Compound	Symmetry	System	Method	Remark	Result
2H-MoS2	P6_3/mmc, no. 194	gallium dopant on a molybdenum site (Ga_{Mo})	r2SCAN+rVV10 with HSE06 band edges	a lower state may be missing; this method missed its lab check	charge-state transition level (1-/2-) referenced to the VBM 0.95 eV; charge-state transition level (1-/2-) under the CBM 0.53 eV
fluorine atom replacing selenium in a free-standing 2H-MoSe2 monolayer	-	-	r2SCAN+rVV10 with spin–orbit coupling	such values missed their lab check	charge-state transition level (1+/0) referenced to the VBM 0.68 eV; charge-state transition level (1+/0) under the CBM 0.78 eV; position of the +1/0 defect transition level relative to E_vac -4.80 eV; charge-state transition level (0/1-) referenced to the VBM 1.66 eV; charge-state transition level (0/1-) under the CBM -0.20 eV; position of the 0/-1 defect transition level relative to E_vac -3.82 eV